First-principles data

amorphous InGaZnO4 of low density (4.75 g/cm³), O atom (bonded to 1 In, 1 Ga and 1 Zn at 1.82 to 2.07 Å) (the higher in coupling of 2 such), defect-free, quenched sample 6
functional: r2SCAN with semicore states
remark: such values missed their lab check; a learned potential made the glass
quadrupole coupling C_Q of ¹⁷O: 5.48 MHz